Simulation summary

Fe2Zr4N in Fd-3m | DFT-r2SCAN | phonon contribution to the Helmholtz free energy (T = 50 K) 39 meV/atom | phonon contribution to the Helmholtz free energy (T = 100 K) 36 meV/atom | phonon contribution to the Helmholtz free energy (T = 200 K) 21 meV/atom | phonon contribution to the Helmholtz free energy (T = 298 K) -5 meV/atom | phonon contribution to the Helmholtz free energy (T = 600 K) -125 meV/atom | phonon contribution to the Helmholtz free energy (T = 1000 K) -343 meV/atom
In4Sb3Se in I-42m | DFT-r2SCAN | ħω_p 2.9 eV | root mean square electron velocity on the Fermi surface 0.66 ×10⁶ m/s | total DOS at the Fermi level (both spins) 0.26 per eV per atom | λ 0.45 | λtr 0.47 | phonon energy at which the cumulative transport electron-phonon coupling reaches half its total 5.0 meV